Computed values

DFT (r2SCAN) gives a neutral Mg-on-Ga antisite defect (Mg_Ga) (9-fold site) in BaMg₆Ga₄ (space group P6̄m2, no. 187) (33-atom host supercell) a near-Fermi-level density of states (DOS, window half-width ≈ 0.4 eV) of 0.318 states/eV per atom.
DFT (PBEsol) predicts that Ta2NbSiC4 (space group P3m1) has a near-Fermi-level density of states (DOS, window half-width ≈ 0.4 eV) of 0.394 states/eV per atom.
DFT (PBEsol) predicts that TaMo₅Mn₂Ru₄ (space group I4mm, no. 107) has an elastic-constant Debye temperature T_D of 365.1 K.
DFT (PBEsol) gives YMn₂Ga₄ (space group I4/mmm, no. 139) a lowest zone-center optical phonon frequency (negative if imaginary) of 98.39 cm⁻¹.
hybrid DFT (HSE06) predicts that the (101̄0) surface plane of AuCu₂Sn₃ (space group P3̄m1, no. 164) (3.6 Å thick film) has a near-Fermi-level density of states (DOS, window half-width ≈ 0.2 eV) of 0.399 states/eV per atom.
optPBE-vdW predicts that Mg substituting for Zn in Y4CuZn2Ga (space group R-3m) (1 in 8) has a near-Fermi-level density of states (DOS, window half-width ≈ 0.4 eV) of 0.877 states/eV per atom.
optB88-vdW predicts that a neutral Au-on-Zn antisite defect (Au_Zn) in SrAuZn₂Ga (space group I4mm, no. 107) (25-atom host supercell) has a near-Fermi-level density of states (DOS, window half-width ≈ 0.4 eV) of 0.457 states/eV per atom.
rVV10 predicts that substitutional Al on the Sn site (Al_Sn) (site 3 of 3) in TiSn₃S₄Se₄ (space group Pm, no. 6) (substituted fraction x = 1/6) has a near-Fermi-level density of states (DOS, window half-width ≈ 0.4 eV) of 0.430 states/eV per atom.